Calculated properties

Q: What does HSE06 hybrid DFT give for In₄NSb₂As (Pmm2) (remark: doubtful: the k-mesh, or the interpolation on it, may be too coarse)?
A: The density of states within about 0.4 eV of the Fermi level is 0.087 states/eV per atom.

Task: estimate the r²SCAN+SOC result for AuV (P4/mmm).
Answer: density of states within about 0.4 eV of the Fermi level 1.130 states/eV per atom

Q: What does HSE06 hybrid DFT give for In₂TlMn₃Ti₆ (Cmmm)?
A: The density of states within about 0.4 eV of the Fermi level is 0.350 states/eV per atom, the highest zone-centre vibration of the computed cell is 320.3 cm⁻¹ and the energy of mixing from Ti2MnIn and Ti2MnTl in the P4/mmm structure is 0.169 meV/atom.

Q: What does DFT (PBEsol) give for Mn₂TaS₆ (C2/m)?
A: The density of states within about 0.4 eV of the Fermi level is 0.402 states/eV per atom, the spin polarisation near the Fermi level is -56.54 % and the largest spin moment on one atom is 2.796 μB.

Task: estimate the SCAN+rVV10 result for Sn5C4Si3 (P3m1).
Answer: density of states within about 0.4 eV of the Fermi level 0.260 states/eV per atom

Q: What does MS-B86bl give for MoW₃Si₂C₆ (P3m1)?
A: The density of states within about 0.4 eV of the Fermi level is 0.473 states/eV per atom.

Task: estimate the rev-vdW-DF2 result for Pb₂Pt₂Al₄CaSr (Amm2).
Answer: density of states within about 0.4 eV of the Fermi level 0.366 states/eV per atom and energy of mixing from SrAl2PtPb and CaAl2PtPb in the I4mm structure 5.311 meV/atom

Q: What does rev-vdW-DF2 give for YLuZrP3 (Cmcm)?
A: The density of states within about 0.4 eV of the Fermi level is 0.274 states/eV per atom.